Crystal, Symmetry, Case, Theory, Remark, Result, measured
monoclinic Hf2ZrTiSi4, Pm, "ε_biax = +1.6% in the (010) plane, all other strains zero", r2SCAN meta-GGA, -, mean NN distance 2.579 Å; shortest Si–neighbor distance in the first coordination shell 2.447 Å; largest Si–ligand distance in the first coordination shell 2.954 Å, -
tetragonal NiCu, P4/nmm, -, r2SCAN meta-GGA, -, total magnetic moment per atom 0.29 μB per atom, -
cubic Li3SbTe4, P-43m, -, MACE-MPA-0+D3(BJ) (machine-learned potential), -, formation energy -0.40 eV atom⁻¹, -
SnC, P63/mmc, -, rev-vdW-DF2, -, volume per atom 20.7 A^3/atom, -
ZrPtSi2, Pmn21, "+3% biaxial strain in the (001) plane, other dimensions held", DFT (PBEsol), -, mean NN distance 2.617 Å; shortest Zr–neighbor distance in the first coordination shell 2.767 Å; largest Zr–ligand distance in the first coordination shell 3.607 Å, -
tetragonal Ba2ZrTiO6, P4/mmm, (100)-plane biaxial strain: -0.5%, PET-MAD-S 1.6 (machine-learned potential), -, volume per atom 13.7 A^3/atom, -
tetragonal LuHgAlC2, P-4m2, -, HSE06@PBE, -, calculated smallest valence-to-conduction band gap at the same k-point 1.311 eV, -
hexagonal Sn3C2Ge, P63mc, -, r2SCAN+D3(BJ), doubtful: it includes the strain energy of another functional's geometry, formation energy 0.70 eV atom⁻¹, -
paraelectric hexagonal YMO, -, -, PW91, -, largest local magnetic moment (spin contribution) 3.616 μB, "YMnO3 (hexagonal YMnO3 type, P63cm): ordered moment = 3.5 μB (for Mn, neutron diffraction)"
LaYCu2Sb4, P4mm, -2.4% uniaxial strain along [100], r2SCAN meta-GGA, -, cell length c 10.45 Å; volumetric mass density 7.337 g/cm3; mean NN distance 2.877 Å; shortest Y–neighbor distance in the first coordination shell 3.175 Å; largest Y–ligand distance in the first coordination shell 3.361 Å; average strain perpendicular to the loading direction 0.837 %, -
BiIn2SbTe6, -, "2D slab, -1% uniaxial strain along the shortest lattice vector", DFT (PBE), doubtful, ionization potential 5.17 eV, -
MoNiP2, P-3m1, +1.6% biaxial strain in the (0001) plane, DFT (PBEsol), -, density of electronic states g(E) within roughly 0.2 eV on either side of the Fermi level 0.288 states/eV per atom; E_strain 6.799 meV atom⁻¹; half-trace of the in-plane stress tensor (compression negative) 5.248 GPa, -
orthorhombic In3Ga, Cmmm, -, PET-OMat-S (machine-learned potential), without LO-TO splitting, highest phonon wavenumber at q = 0 (without LO–TO splitting) 119 1/cm, -
Ca2ZnN2, I4/mmm, "+2.4% uniaxial strain along [110], other dimensions held", DFT (PBE), -, "E_strain 3.641 meV atom⁻¹; σ (uniaxial, tension positive) 2.864 GPa", -
tetragonal ScAlN2, I41/amd, -, PET-OMat-S (machine-learned potential), -, energy difference ΔE with respect to the P-3m1 phase 35.93 meV atom⁻¹, -
orthorhombic Sc2InAlN4, Cmmm, -, DFT (PBEsol), -, calculated smallest valence-to-conduction band gap at the same k-point 0.875 eV, -